{"formula": "single Au adatom on α-cristobalite SiO2(101) with 2.4 OSiMe3 and 2.4 OH per nm²", "case": "prior to any reaction with the substrate", "xc": "HSE06+D3(BJ)//r2SCAN+rVV10", "remark": "the same calculation in r2SCAN+rVV10 missed its lab check; may include a change of the surface itself; an atom lies within the surface", "binding energy against the free atom (positive if bound) [eV]": 0.52}
{"formula": "lone Sn adatom on an octahedrally coordinated (1T) SnS₂ monolayer", "case": "prior to any reaction with the substrate", "xc": "HSE06+D3(BJ)//r2SCAN+rVV10", "remark": "the same calculation in r2SCAN+rVV10 missed its lab check", "binding energy against the free atom (positive if bound) [eV]": 2.30}